First-principles data

Compound  Symmetry  Method  Result
CoIrSb2  P-3m1  r2SCAN  principal component of the electric field gradient at the iridium site -13.3 ×10²¹ V/m²; electric field gradient asymmetry η at the iridium nucleus 0.03
Pt3Ag2Au  P-3m1  r2SCAN  principal component of the electric field gradient at the gold site -2.20 ×10²¹ V/m²; electric field gradient asymmetry η at the gold nucleus 0.00; Au quadrupolar coupling constant C_Q (absolute value) 29.2 MHz; Au NQR frequency ν_NQR (highest line) 14.6 MHz
AuGe3Pd4Sr2  P-4m2  r2SCAN  principal component of the electric field gradient at the gold site 7.55 ×10²¹ V/m²; electric field gradient asymmetry η at the gold nucleus 0.00
Cu5Pd2Pt  I4/mmm  r2SCAN  principal component of the electric field gradient at the palladium site 0.69 ×10²¹ V/m²; Pd quadrupolar coupling constant C_Q (absolute value) 11.0 MHz; Pd NQR frequency ν_NQR (highest line) 3.29 MHz; principal component of the electric field gradient at the platinum site -0.56 ×10²¹ V/m²; electric field gradient asymmetry η at the platinum nucleus 0.00
BaGePtSi2  I4mm  r2SCAN  principal component of the electric field gradient at the platinum site 2.87 ×10²¹ V/m²; electric field gradient asymmetry η at the platinum nucleus 0.00
Au2CaPd  P4/mmm  r2SCAN  principal component of the electric field gradient at the gold site -16.2 ×10²¹ V/m²; electric field gradient asymmetry η at the gold nucleus 0.27; Au quadrupolar coupling constant C_Q (absolute value) 214 MHz; Au NQR frequency ν_NQR (highest line) 108 MHz
CoHfNiPt  Pmmm  r2SCAN  principal component of the electric field gradient at the nickel site 0.13 ×10²¹ V/m²; Ni quadrupolar coupling constant C_Q (absolute value) 0.524 MHz; Ni NQR frequency ν_NQR (highest line) 0.289 MHz
UPt3  P63/mmc  r2SCAN  principal component of the electric field gradient at the platinum site 22.2 ×10²¹ V/m²; electric field gradient asymmetry η at the platinum nucleus 0.21
Al8Pt  I4/mmm  r2SCAN  principal component of the electric field gradient at the platinum site 1.21 ×10²¹ V/m²; electric field gradient asymmetry η at the platinum nucleus 0.00
ZrIr2Zn  P4/mmm  r2SCAN  principal component of the electric field gradient at the iridium site 22.7 ×10²¹ V/m²; electric field gradient asymmetry η at the iridium nucleus 0.18
Co2PtW  I-4m2  r2SCAN  principal component of the electric field gradient at the platinum site -5.85 ×10²¹ V/m²; electric field gradient asymmetry η at the platinum nucleus 0.00
Ba2HgO2Se2Zn  P3m1  r2SCAN  principal component of the electric field gradient at the mercury site -18.1 ×10²¹ V/m²; electric field gradient asymmetry η at the mercury nucleus 0.00; Hg quadrupolar coupling constant C_Q (absolute value) 169 MHz; Hg NQR frequency ν_NQR (highest line) 84.5 MHz
CuIrLa2  P21/m  r2SCAN  principal component of the electric field gradient at the iridium site 14.1 ×10²¹ V/m²; electric field gradient asymmetry η at the iridium nucleus 0.12; Ir quadrupolar coupling constant C_Q (absolute value) 277 MHz; Ir NQR frequency ν_NQR (highest line) 139 MHz
Pt2Rh6Ru3  P-1  r2SCAN  principal component of the electric field gradient at the platinum site -0.99 ×10²¹ V/m²; electric field gradient asymmetry η at the platinum nucleus 0.93
B2CuPt2  I4/mmm  r2SCAN  principal component of the electric field gradient at the platinum site -24.2 ×10²¹ V/m²; electric field gradient asymmetry η at the platinum nucleus 0.00
iridium(III) iodide  C2/m  r²SCAN+rVV10  principal component of the electric field gradient at the iridium site 4.04 ×10²¹ V/m²; electric field gradient asymmetry η at the iridium nucleus 0.05; Ir quadrupolar coupling constant C_Q (absolute value) 79.6 MHz; Ir NQR frequency ν_NQR (highest line) 39.8 MHz